First-principles data

Within r2SCAN meta-GGA, AlAs4Ga10InSb8 [P1, #1] is found to have an energy of mixing from Ga5AlSb4As2 and Ga5InSb4As2 in the Cm structure of -0.286 meV/atom.